Simulation summary

1. MgIr3B4 (Cmcm): r²SCAN mean Bader effective charge QB of Mg 1.69 e, mean Bader effective charge QB of Ir -0.66 e, mean Bader effective charge QB of B 0.08 e
2. GaPO4·H2O (C2/c, #15): r²SCAN mean Bader effective charge QB of Ga 2.10 e, mean Bader effective charge QB of H 0.67 e, mean Bader effective charge QB of P 3.90 e, mean Bader effective charge QB of O -1.47 e
3. Co1 Pt2 Rh6 (C2/m, #12): r²SCAN mean Bader effective charge QB of Co 0.50 e, mean Bader effective charge QB of Rh 0.00 e, mean Bader effective charge QB of Pt -0.25 e
4. Y3MgPd2CuAl2 (Amm2): r²SCAN mean Bader effective charge QB of Y 1.62 e, mean Bader effective charge QB of Mg 1.33 e, mean Bader effective charge QB of Pd -2.18 e, mean Bader effective charge QB of Cu -2.39 e, mean Bader effective charge QB of Al 0.28 e
5. Cu1 Pd3 Sr2 Zn4 (P-4m2, #115): r²SCAN mean Bader effective charge QB of Sr 1.41 e, mean Bader effective charge QB of Pd -0.93 e, mean Bader effective charge QB of Cu -0.32 e, mean Bader effective charge QB of Zn 0.07 e
6. Au1 Ir1 Zn1 (P4/nmm, #129): r²SCAN mean Bader effective charge QB of Ir -0.31 e, mean Bader effective charge QB of Au -0.27 e, mean Bader effective charge QB of Zn 0.58 e
7. As1 Pt1 Yb1 (P6_3/mmc, #194): r²SCAN mean Bader effective charge QB of Yb 1.61 e, mean Bader effective charge QB of Pt -1.06 e, mean Bader effective charge QB of As -0.55 e
8. As2 Ge1 Sc6 Se3 (C2/m, #12): r²SCAN mean Bader effective charge QB of Sc 1.64 e, mean Bader effective charge QB of Ge -1.92 e, mean Bader effective charge QB of As -1.80 e, mean Bader effective charge QB of Se -1.44 e
9. SrHf2Pt2 (I4/mmm): r²SCAN mean Bader effective charge QB of Sr 1.35 e, mean Bader effective charge QB of Hf 1.50 e, mean Bader effective charge QB of Pt -2.18 e
10. Ba6BiSe4 (Cmcm): r2SCAN+rVV10 mean Bader effective charge QB of Ba 1.31 e, mean Bader effective charge QB of Bi -1.87 e, mean Bader effective charge QB of Se -1.46 e
11. Ba1 F8 K2 Y1 (I-4m2, #119): r²SCAN mean Bader effective charge QB of K 0.90 e, mean Bader effective charge QB of Ba 1.73 e, mean Bader effective charge QB of Y 2.42 e, mean Bader effective charge QB of F -0.74 e
12. HfTa3Cr8 (P3m1): r²SCAN mean Bader effective charge QB of Hf 1.36 e, mean Bader effective charge QB of Ta 0.65 e, mean Bader effective charge QB of Cr -0.41 e
13. C15H15Cl2N3O4 (P-1, #2): r2SCAN+rVV10 mean Bader effective charge QB of C 0.52 e, mean Bader effective charge QB of H 0.09 e, mean Bader effective charge QB of O -1.18 e, mean Bader effective charge QB of N -1.31 e, mean Bader effective charge QB of Cl -0.24 e
14. C13H9ClN4OS (P-1, #2): r2SCAN+rVV10 mean Bader effective charge QB of C 0.33 e, mean Bader effective charge QB of H 0.10 e, mean Bader effective charge QB of O -1.13 e, mean Bader effective charge QB of N -1.02 e, mean Bader effective charge QB of S 0.30 e, mean Bader effective charge QB of Cl -0.25 e
15. Mo4 Na5 O16 Y1 (I4_1/a, #88): r²SCAN mean Bader effective charge QB of Na 0.90 e, mean Bader effective charge QB of Y 2.34 e, mean Bader effective charge QB of Mo 2.73 e, mean Bader effective charge QB of O -1.11 e
16. V4Rh4Pt5 (I4/m): r²SCAN mean Bader effective charge QB of V 1.28 e, mean Bader effective charge QB of Rh -0.42 e, mean Bader effective charge QB of Pt -0.70 e
17. F8 Pb2 U1 (I4/mmm, #139): r2SCAN+U mean Bader effective charge QB of Pb 1.65 e, mean Bader effective charge QB of U 2.89 e, mean Bader effective charge QB of F -0.78 e
18. C21H25NO6 (P1): r2SCAN+rVV10 mean Bader effective charge QB of C 0.31 e, mean Bader effective charge QB of H 0.07 e, mean Bader effective charge QB of O -1.19 e, mean Bader effective charge QB of N -1.28 e
19. Ir7 Rh1 (Fm-3m, #225): r²SCAN mean Bader effective charge QB of Rh 0.17 e, mean Bader effective charge QB of Ir -0.02 e
20. Ni5 P2 Sc1 (Immm, #71): r²SCAN mean Bader effective charge QB of Sc 1.67 e, mean Bader effective charge QB of Ni -0.07 e, mean Bader effective charge QB of P -0.67 e
21. B1 Pt6 Sn2 (C2/m, #12): r²SCAN mean Bader effective charge QB of Pt -0.47 e, mean Bader effective charge QB of Sn 1.14 e, mean Bader effective charge QB of B 0.53 e
22. Ag2 In2 La1 Mg2 (R-3m, #166): r²SCAN mean Bader effective charge QB of La 1.44 e, mean Bader effective charge QB of Mg 1.47 e, mean Bader effective charge QB of Ag -1.17 e, mean Bader effective charge QB of In -1.02 e
23. UPtSn (F-43m): r²SCAN mean Bader effective charge QB of U 1.66 e, mean Bader effective charge QB of Pt -1.61 e, mean Bader effective charge QB of Sn -0.04 e
24. S3 Se1 Sn3 (P2_1/m, #11): r2SCAN+rVV10 mean Bader effective charge QB of Sn 1.18 e, mean Bader effective charge QB of Se -0.84 e, mean Bader effective charge QB of S -0.90 e
25. Cs1 Li1 Se3 Zr1 (P2_1/m, #11): r2SCAN+rVV10 mean Bader effective charge QB of Cs 0.80 e, mean Bader effective charge QB of Li 0.86 e, mean Bader effective charge QB of Zr 2.07 e, mean Bader effective charge QB of Se -1.25 e
26. F6 Fe1 Ti1 (C2, #5): r2SCAN+U mean Bader effective charge QB of Fe 1.67 e, mean Bader effective charge QB of Ti 2.60 e, mean Bader effective charge QB of F -0.71 e
27. Ni2 Sc4 Zn5 (P2/m, #10): r²SCAN mean Bader effective charge QB of Sc 1.48 e, mean Bader effective charge QB of Ni -1.27 e, mean Bader effective charge QB of Zn -0.68 e
28. Al1 Ni8 (I4/mmm, #139): r²SCAN mean Bader effective charge QB of Ni -0.26 e, mean Bader effective charge QB of Al 2.10 e
29. Fe2SeS3 (Pm): r²SCAN mean Bader effective charge QB of Fe 0.76 e, mean Bader effective charge QB of Se -0.16 e, mean Bader effective charge QB of S -0.46 e
30. Ni3 S4 Ta1 (P-43m, #215): r²SCAN mean Bader effective charge QB of Ni 0.46 e, mean Bader effective charge QB of Ta 1.74 e, mean Bader effective charge QB of S -0.78 e
31. Au2 Cs2 S4 Sn1 (Fddd, #70): r2SCAN+rVV10 mean Bader effective charge QB of Cs 0.82 e, mean Bader effective charge QB of Au 0.04 e, mean Bader effective charge QB of Sn 1.52 e, mean Bader effective charge QB of S -0.81 e
32. Ba5 La1 Pt4 (C2/m, #12): r²SCAN mean Bader effective charge QB of Ba 0.95 e, mean Bader effective charge QB of La 1.60 e, mean Bader effective charge QB of Pt -1.59 e